First-principles data

DFT-r2SCAN predicts that Pd$_8$Fe (301) (I4/mmm) (remark: on (301), next to Pd) has a r2SCAN activation energy for dissociation of adsorbed H$_2$S of 0.16 eV and a DFT-r2SCAN energy of side-by-side H$_2$S dissociation products of -1.58 eV.
DFT-r2SCAN predicts that Al$_{15}$PdY$_{16}$O$_{48}$ (011) (P$\bar{1}$) has an E$_{surf}$ of 1.63 J/m^2.